At the r²SCAN level, Ge1 Pt4 Si2 Sn1 Sr2 in P21/m ((2+2) SL) shows a Ge–neighbour distance averaged over the 4 closest atoms of 2.621 Å and a Sn–neighbour distance averaged over the 4 closest atoms of 2.730 Å. At the r²SCAN level, Ge5 Pb2 Si5 in Pm ((1+1) SL) shows a Ge–neighbour distance averaged over the 4 closest atoms of 2.497 Å and a Si–neighbour distance averaged over the 4 closest atoms of 2.457 Å.